First-principles data

We ran r2SCAN meta-GGA on SnTi3C2 MAX phase (P63/mmc, hexagonal) and found that its mean atomic volume is 13.3 Å^3/atom. When Ge2Nb9S6 (P-62m, hexagonal) is calculated with GGA-PBEsol, the mean atomic volume is 18.1 Å^3/atom. When Al2CS (Pm) is calculated with r2SCAN meta-GGA, the mean atomic volume is 15.2 Å^3/atom. When Sc2C (R-3m, rhombohedral) is calculated with r2SCAN+D4, the mean atomic volume is 17.6 Å^3/atom. We ran r2SCAN meta-GGA on Ag3Cl2F2 (P-1, triclinic) and found that its mean atomic volume is 18.7 Å^3/atom. When MgBeC (P63/mmc) is calculated with r2SCAN meta-GGA, the mean atomic volume is 9.5 Å^3/atom. We ran r2SCAN meta-GGA on Zn2Pd6B (R-3, rhombohedral) and found that its mean atomic volume is 14.0 Å^3/atom. We ran r2SCAN+rVV10 on Hf12CsSb4Te4 (Cmmm, orthorhombic) and found that its mean atomic volume is 26.2 Å^3/atom. We ran r2SCAN+rVV10 on Y6C5 (P-3m1, trigonal) and found that its mean atomic volume is 20.2 Å^3/atom. When CaSi4O9 (P21) is calculated with r2SCAN meta-GGA, the mean atomic volume is 13.2 Å^3/atom. We ran r2SCAN+rVV10 on Ca3C18F2 (P3m1, trigonal) and found that its mean atomic volume is 10.4 Å^3/atom. We ran r2SCAN+rVV10 on Cs2GeTe3 (C2/m) and found that its mean atomic volume is 44.0 Å^3/atom. When Pb4In2Sr (P-1, triclinic) is calculated with r2SCAN meta-GGA, the mean atomic volume is 30.6 Å^3/atom. We ran r2SCAN meta-GGA on CoScSi (Pnma, orthorhombic) and found that its mean atomic volume is 14.8 Å^3/atom. When AgAu2Sc2InO6 (C2/m) is calculated with HSEsol, the mean atomic volume is 13.8 Å^3/atom. We ran HSE06 hybrid DFT on Cd2SiO4 (R-3, rhombohedral) and found that its mean atomic volume is 15.4 Å^3/atom.